Computed values

- tetragonal AgCu₃(101) surface in No. 129, d_slab = 8.0 Å: vdW-DF3-opt2 density of states within about 0.2 eV of the Fermi energy 0.332 states/eV per atom